BLYP run on Ni3P (I-4, no. 82) finished: ΔHf = -0.30 eV per atom; vs expt.: formation enthalpy = -50.2 kcal/mol (298 K)
vdW-DF2 run on L21 Fe2VSn finished: ΔHf = 0.13 eV per atom
optB88-vdW run on BaB6 (Pm-3m, no. 221) finished: ΔHf = -0.48 eV per atom; vs expt.: formation enthalpy = -79.6 kcal/mol (298 K)
r2SCAN+D4 run on Ni2B (I4/mcm, no. 140) finished: ΔHf = -0.31 eV per atom; vs expt.: formation enthalpy = -63.8 kJ/mol (tetragonal, 298 K)